Crystal & System & Theory & Remark & Exit angle of the reflected F (from the normal) [degrees] & Scattering angle of the reflected F (from its incident direction) [degrees] \\
\hline
bare monoclinic HfO2(-111) & one impact of a neutral 5 eV F atom, incident along the normal, aimed at a point 0.1 Å from the highest Hf atom, on a line that passes 1.69 Å from O at the top and 0.10 Å from Hf 0.9 Å below the top, slab at 0 K & r2SCAN molecular dynamics & not checked against measurements; one trajectory, not a mean & 4 & 176 \\